Simulation summary

At the r2SCAN+SOC level, rhombohedral Cd₅SSe₃Te(112̄0) [R3m, #160] (t_film = 4.3 Å) (remark: doubtful: it includes the strain energy of another functional's geometry) shows a surface energy of 0.28 J/m2.

At the r2SCAN level, tetragonal ScZrRuCo(110) [P4mm, #99] (t_film = 9.0 Å) (remark: doubtful) shows a work function of 4.14 eV.

According to TM, neutral Va_Cu in orthorhombic CuBSSe [I2₁2₁2₁, #24] (32-atom host supercell, chemical potentials taken from the elemental phases) (remark: doubtful: it includes the strain energy of another functional's geometry) has a formation energy of 0.13 eV.

At the optB88-vdW level, the (010) surface of Ca4AuSnN2 [Amm2] (3.5 Å film) (remark: doubtful: the cells may differ in a second way, such as a distortion that only some of them made, so their differences needn't come from the stated change) shows a density of states within about 0.2 eV of the Fermi level of 0.449 states/eV per atom.

At the r2SCAN level, orthorhombic VBiO₃(100) [Pnma, #62] (t_film = 5.6 Å) shows a surface energy of 0.80 J/m2.

At the PBEsol level, tetragonal Ru₃GeSi₂ [P4/mmm, #123] (remark: without LO-TO splitting) shows a highest zone-center phonon frequency of 444 cm-1.

At the PBEsol level, a neutral Te-on-Sc antisite (13-fold site) in Sc6CoTe2 [P-62m] (27-atom cell, from the pure elements) shows a formation energy of -0.01 eV.

At the r2SCAN level, monoclinic NiAu₂ [C2/m, #12] shows a density of states within about 0.2 eV of the Fermi level of 0.582 states/eV per atom, a spin polarisation near the Fermi level of -49.44 % and a largest spin moment on one atom of 0.599 μB.

At the LDA level, monoclinic Ga₄N₃As [Cm, #8] shows a density of states within about 0.4 eV of the Fermi level of 0.063 states/eV per atom.

According to LDA, Bi substituting for As (site 3 of 4) in InGa5N2As4 [Pm] (1 in 8) has a theoretical gap between filled and empty levels of 0.000 eV.

According to OFR2, a (100)-oriented film of PdAgF₄ (~11 Å thick ({110} of the parent tetragonal lattice)) has a density of states within about 0.2 eV of the Fermi level of 0.319 states/eV per atom.

According to PBEsol, MgCdZnS3 [Imm2] has a lattice constant a of 3.954 Å, a lattice constant b of 3.959 Å, a lattice constant c of 16.93 Å, a density of 3.737 g/cm³, a mean distance to the nearest neighbour of 2.403 Å and a mean distance from S to its 4 nearest neighbours of 2.432 Å.

At the optPBE-vdW level, monoclinic Sc₄Pb₃Ge₅ [Cm, #8] shows a formation energy of -0.33 eV/atom.

At the r2SCAN level, the (100) surface of YAsO [Imm2] (5.9 Å film) (remark: doubtful: the cell's symmetry or starting geometry may have kept it from a lower structure) shows a surface energy of 1.07 J/m2.

At the PBEsol level, Ag_Mn in τ-manganese aluminum [P4/mmm, #123] (site fraction 1/16) shows a substitution energy of 0.69 eV.

According to r2SCAN+rVV10, monoclinic double perovskite Sr₂ScNbO₆(010) (t_film = 11.4 Å) has an electron affinity of 2.65 eV.

At the LDA level, Co_Ni in δ-Al₃Ni₂ (site fraction 1/18) shows a density of states within about 0.4 eV of the Fermi level of 0.296 states/eV per atom.

At the r2SCAN level, triclinic BaCuO₄ [P1̄, #2] (remark: doubtful) shows a mean electron effective mass of 2.34 m_e.

According to HSE06, the (010) surface of In2AlAs2Sb [Cm] (8.6 Å film) has a surface energy of 0.51 J/m2.

According to WC, a (101̄1)-oriented film of Ti₂Ta (approx. thickness 9 Å, Sc instead of the outermost Ti) has a density of states within about 0.2 eV of the Fermi level of 1.455 states/eV per atom.

At the HSE06 level, BaSrCa2Zn2N4 [Amm2] shows a formation energy of -0.49 eV/atom.

At the PBEsol level, tetragonal NaAg₂AsO₄ [I4̄2m, #121] shows a lowest optical phonon at the zone centre (negative if imaginary) of 24.36 cm⁻¹.

According to r2SCAN, the (100) surface of Pd5Au7 [C2/m] (6.4 Å film) has a surface energy of 1.39 J/m2.

At the optPBE-vdW level, Cu3Ga8Ge4 [C2] (remark: doubtful: it includes the strain energy of another functional's geometry) shows an energy of mixing from CuGe4 and CuGa4 in the P3121 structure of -21.06 meV/atom.